Simulation summary

Compound & Symmetry & System & Theory & Remark & Result \\
\hline
overall reaction W(CH3)6(g) + 3 CH3CH(CH3)OH(g) → W(s) + 3 CH3C(CH3)O(g) + 6 CH4(g) & - & - & RPBE//rev-vdW-DF2 & this method missed its lab check, putting depositions too far uphill & electronic reaction energy -6.04 eV; reaction free energy with each gas at 1 bar (200 °C) -9.71 eV; reaction free energy with each gas at 1 bar (300 °C) -10.40 eV; reaction free energy with each gas at 1 bar (400 °C) -11.09 eV \\
reaction RuCp2* → Ru(cyclo[CCHCHCHCH])(Cp)* + H* on Ru(10-15) precovered with 8.9 NH per nm² & - & A = 1.69 nm² & r2SCAN+rVV10//rev-vdW-DF2 & the same calculation in rev-vdW-DF2 missed its lab check on clean surfaces' barriers; any barrier to entering the layer is left out & energy of the transition state relative to the gas-phase reactant -0.38 eV \\
dititanium nitride & P4_2/mnm & S bound to the N vacancy, S coordinated by 6 Ti & PBEsol on rescaled r2SCAN geometries & not checked against measurements; the lowest interstitial has a host atom off its site, which may take a high barrier to reach; in the undisturbed crystal it would dissolve less, bind to vacancies more strongly and perhaps move faster & binding energy of interstitial S to the vacancy (positive if they attract, without zero-point energy) 2.02 eV; binding energy of interstitial S to the vacancy (positive if they attract, with zero-point energy from r2SCAN) 2.02 eV \\
a regular Si-Si bond with added 2 Cl near the interface of nitrided SiO2 on Si(001) & - & 1.2 Å into the Si from interface 1 & HISS & one site in one model; includes a wider rearrangement of the stack; the defect moves or rebonds away from this site; the same calculation in HSE06 missed its lab check & transition level above valence band of Si (+2/0) 0.14 eV \\
diamond cubic elemental silicon & - & sulfur on a lattice site next to tin on a lattice site, charge +1, spin 1/2, about C3v symmetry, nucleus: Si with 4 Si at 2.35 to 2.36 Å, 3.86 Å from the atom with the most spin, mean of 3 alike & HSE & probably depends on the cell's size; the isotropic part lacks core polarization & isotropic ²⁹Si hyperfine coupling a -6.99 MHz; axial ²⁹Si hyperfine coupling b (A∥ = a + 2b) -0.54 MHz \\
amorphous Ga-Zn mixed oxide with a molar Ga-to-Zn ratio of 1:1 & - & O atom (bonded to 2 Ga and 1 Zn; 3.60 Å from the defect) at an O vacancy holding one H (charge +1; as H on metal; the missing O was bonded to 2 Ga and 1 Zn; nearest metals Ga at 1.6 Å, Ga at 2.0 Å, Zn at 2.5 Å, Zn at 3.1 Å and Zn at 3.3 Å) & LAK on r2SCAN geometries & such values missed their lab check; a learned potential made the glass & quadrupole coupling C_Q of ¹⁷O 4.35 MHz \\
gas-phase dissociative ionization e⁻ + ZnMe(SMe) → ZnMe + SMe⁺ (rearranged) + 2 e⁻ & - & - & B2GP-PLYP-D3(BJ)//ωB97X-D3(BJ) & not checked against measurements & thermochemical threshold energy at 0 K 11.26 eV \\
gaseous AlH3(py) & - & name: trihydrido(pyridine)aluminium & binary-encounter-Bethe (BEB) theory on G0W0 levels//ωB97X-D3(BJ) & not checked against measurements & electron-impact ionization rate coefficient (Maxwellian electrons, kT = 2 eV) 5.5e-16 m³/s; electron-impact ionization rate coefficient (Maxwellian electrons, kT = 3 eV) 4.3e-15 m³/s; electron-impact ionization rate coefficient (Maxwellian electrons, kT = 5 eV) 2.6e-14 m³/s; electron-impact ionization rate coefficient (Maxwellian electrons, kT = 10 eV) 1.3e-13 m³/s \\
additional nickel atom in the amorphous GeO2 matrix & - & charge +1, Fermi level at the gap centre, ⟨lowest-energy site⟩ averaged over the simulation cells & HSE06 on r2SCAN geometries & not checked against measurements; a learned potential made the glass & solution energy (against a free Ni atom) -3.75 eV \\
the reaction Al(CH3)2* → Al(CH3)* + CH3* on Al/Rh-terminated RhAl(110) precovered with 8.9 C per nm² & - & 1.01 nm² cell & RPBE//rev-vdW-DF2 & the surface itself rearranges; the layer rearranges into a lower form than its reference; the layer has a lower arrangement that the search missed; counts from the reactant's rearranged layer; the top may be too high, as its layer is in a higher form than the reactant's; may include a further rebuilding of the surface; the layer is metastable; no saddle, and the path may rise further & energy of the proposed path's top above the adsorbed reactant 0.21 eV; energy of the proposed path's top above the separately adsorbed products 0.90 eV \\
hydroxylated monoclinic HfO2(-111), with 2.3 terminal OH and 2.3 bridging OH per nm² & - & band of the O-H stretch of hydrogen-bonded OH bonded to two Hf (2 modes per cell) at the reacting site before the step O-H* + MoF6 → O-MoF5* + HF, 1.3 nm² cell & r2SCAN+rVV10 & such values missed their lab check in r2SCAN+rVV10; other bonds also changed, which the equation doesn't show & harmonic wavenumber (intensity-weighted mean) 3113 cm-1; harmonic wavenumber with D in place of H 2271 cm-1 \\
amorphous In-Ga mixed oxide with a molar In-to-Ga ratio of 1:2 & - & O atom (bonded to 1 In and 2 Ga at 1.85 to 2.15 Å), pristine structure from quench run 3 & r2SCAN with semicore states & such values missed their lab check; a learned potential made the glass & quadrupole coupling C_Q of ¹⁷O 6.18 MHz \\
bare β-Ga2O3(010) & - & surface Ga atom (bonded to 4 O; 0.5 Å below the adsorbate-free surface's top heavy atom) beside reacted BCl3 (split into BCl2 (on Ga and O) and Cl (on Ga)), coverage 0.73 per nm² & r2SCAN on r2SCAN+rVV10 geometries & the surface is metastable, as it has a lower form; other products may be lower & Bader charge of Ga (ground state) 1.84 e; Bader charge of Ga (with the core hole, counting its charge) 2.18 e \\
hexagonal La2O3 & P-3m1 & Co on La's site, net spin 6 μB at charge +2 and 5 μB at charge +1 & HISS & the same atoms are lower as another defect; the spin is unsure & mass-weighted displacement ΔQ between the charge states (+2/+1) 3.65 amu^½ Å; largest displacement of an atom between the charge states (+2/+1) 0.26 Å \\
cyclo[CH(O)CH2CH2CHCHCH2CH2CH]* → cyclo[CCH(O)CH2CH2CHCHCH2CH2]* + H* on Rh(100) & - & - & RPBE//rev-vdW-DF2 & not checked against measurements & reaction energy (each species adsorbed separately) -0.57 eV \\
Ta(CH3)3Cl2 adsorbed on Si-terminated TaSi2(10-12) precovered with 7.9 Cl per nm² & - & 1.53 nm² cell & rev-vdW-DF2 & this method missed its lab check on clean surfaces; the surface itself rearranges; the layer rearranges into a lower form than its reference; may include a further rebuilding of the surface; it binds differently on the clean surface & change in adsorption energy from the clean surface (positive if weaker) 0.83 eV \\
α-quartz SiO2(0001) with 9.7 geminal silanols per nm² & - & etch step (*O)Si(OH)3 + H2O(g) + H2O(g) → *OH + H2O(g) + Si(OH)4(g) (H2O breaking the last Si-O back bond, with a second H2O as the proton's relay; once the site has reacted with 1 H2O), 1.44 nm² cell & transition-state theory on HSE06-D3(BJ)//r2SCAN+rVV10 & r2SCAN+rVV10 missed its lab check on barriers; a higher saddle may lie on the way; the products lie above the transition state & log10 of the rate constant of crossing the barrier in s⁻¹ (from the adsorbed state, 25 °C) -28.8; log10 of the rate constant of crossing the barrier in s⁻¹ (from the adsorbed state, 250 °C) -11.7; log10 of the rate constant of crossing the barrier in s⁻¹ (from the adsorbed state, 600 °C) -2.7 \\
clean (101) face of TiO2 in the anatase structure & - & N atom (in C2H6N; bonded to 2 C, and to Ti of the surface) of the adsorbed product of the step Ta(NMe2)5 → Ta(NMe2)4* + NMe2*, coverage 0.86 × 10¹⁴ cm⁻² & HSE06 ΔSCF on r2SCAN+rVV10 geometries & not checked against measurements; the product may have lower forms & core-level N 1s binding-energy shift (relative to N bonded to 2 C and Ta in gaseous Ta(NMe2)5, a mean over 5 such atoms) 0.07 eV \\
bare amorphous InGaZnO4 & - & reaction AlMe2(OiPr) → AlMe(OiPr)* + Me* (dissociative adsorption), 1.16 nm² cell & r2SCAN+rVV10 & one patch of a glass that a learned potential made & change in the cell's outward dipole (with the products adsorbed, from the surface before the step) 0.57 e Å \\
gaseous IrClBr2 & - & name: dibromochloroiridium & G0W0@ωB97X-D3(BJ)//ωB97X-D3(BJ) & not checked against measurements & binding energy of occupied level 7 (counted from the highest, with levels of like energy grouped) 11.1 eV; binding energy of occupied level 8 (counted from the highest, with levels of like energy grouped) 11.5 eV; binding energy of occupied level 9 (counted from the highest, with levels of like energy grouped) 11.8 eV; binding energy of occupied level 10 (counted from the highest, with levels of like energy grouped) 12.0 eV; binding energy of occupied level 11 (counted from the highest, with levels of like energy grouped) 12.2 eV; binding energy of occupied level 12 (counted from the highest, with levels of like energy grouped) 12.4 eV \\
H-capped Si0.5Ge0.5(100)-(2×1) surface (one H per dimer atom) in which 0.8 H per nm² have been exchanged for Cl & - & recoil ejection of SiCl from the surface, 8.045 eV center-of-mass recoil of SiCl along the outward normal, with its Si atom 1.94 Å below the highest atom and 3 Si-Ge bonds to the substrate, cell area 1.22 nm², T = 0 K, one trajectory & r2SCAN molecular dynamics & - & gain in potential energy (at 10.32 fs) 0.87 eV; gain in potential energy (at 23.74 fs) 2.80 eV; gain in potential energy (at 36.56 fs) 4.22 eV; gain in potential energy (at 54.16 fs) 5.16 eV; gain in potential energy (at 73.96 fs) 5.51 eV; gain in potential energy (at 98.16 fs) 5.78 eV \\
magnesium monoxide & Fm-3m & scandium incorporated on the magnesium sublattice next to scandium incorporated on the magnesium sublattice, charge 0, spin 1, about D2h symmetry, nucleus: O with 4 Mg at 2.00 to 2.15 Å and 2 Sc at 2.17 Å, 2.17 Å from the atom with the most spin, mean of 2 alike & HSE & - & net p spin on the atom (in its PAW sphere) 0.011 electrons \\
wurtzite aluminium nitride & P6_3mc & beryllium incorporated on the aluminum sublattice next to silicon incorporated on the aluminum sublattice, +1 charge state, S = 1/2, symmetry close to Cs & HSE & - & net spin on all the Al atoms 0.01 electrons; net spin on all the Be atoms 0.01 electrons; net spin on all the N atoms 0.98 electrons; net spin on all the Si atoms 0.00 electrons \\
OH on the hfac-covered Ir(211) surface (1.6 hfac nm⁻²) & - & 1.82 nm² cell, hfac: hexafluoroacetylacetonate & RPBE//rev-vdW-DF2 & the same calculation in rev-vdW-DF2 missed its lab check on clean surfaces & formation energy (against H2O(g) and H2(g)) -0.24 eV \\